First-principles data

Mg2MnI3Br3 (P1)
functional: DD-RSH-CAM
maximum site-projected spin moment: 4.753 Bohr magnetons

(1 1 0) fluorite neptunium dioxide surface, 3.8 Å thin film
functional: HSE06
maximum site-projected spin moment: 2.978 Bohr magnetons

K2MnH6 (Fm-3m), (110) surface, 8.6 Å film
functional: LDA
maximum site-projected spin moment: 3.353 Bohr magnetons

Ba3ZrFe2O9 (P-3m1)
functional: GGA-PBEsol
maximum site-projected spin moment: 2.879 Bohr magnetons

InFeB2O6 (R-3)
functional: r²SCAN+rVV10
remark: not the ground state
maximum site-projected spin moment: 4.130 Bohr magnetons

(0 1 0) double perovskite Sr2InReO6 surface, 11.5 Å thin film
functional: r²SCAN
maximum site-projected spin moment: 1.068 Bohr magnetons

Ti2V2CrC5 (R3m), neutral missing C atom (next to 3 Cr and 3 V), calculated in a cell of 40 atoms
functional: GGA-PBEsol
maximum site-projected spin moment: 0.982 Bohr magnetons

AgCu2BiF8 (I422)
functional: GGA-PBEsol
maximum site-projected spin moment: 0.683 Bohr magnetons

(11-20) Co3PtNi2 surface (P3m1), 7.7 Å thin film
functional: HSEsol
maximum site-projected spin moment: 2.305 Bohr magnetons

Ti3Mn2 (P4/mmm), Cd substituting for Mn (site 1 of 2), 1 in 16
functional: r²SCAN
remark: doubtful
maximum site-projected spin moment: 3.247 Bohr magnetons

(1 1 0) zircon-type TmCrO4 surface, 5.0 Å thin film
functional: GGA-PBEsol
maximum site-projected spin moment: 1.461 Bohr magnetons

Ba2FeBiO6 (I4/mmm)
functional: HISS
remark: not the ground state
maximum site-projected spin moment: 3.803 Bohr magnetons